Simulation summary

compound  space group  system  method  remark  conduction-band effective mass [m₀]
Cu3AgCl4  P-43m  -  GFN1-xTB (tight binding)  -  0.55
LiNaNb2O6  R3  +1.5% biaxial strain in the (11-20) plane, other dimensions held  GGA-PBEsol  -  1.14
HfMg2O6Si  R3  -  GGA-PBE  -  0.55
ordered Sn0.0625Ge0.1875Si0.75  Cm  +2.4% biaxial strain in the (100) plane, other dimensions held  GGA-PBEsol  doubtful: the gap is so narrow that the bands may be inverted  0.29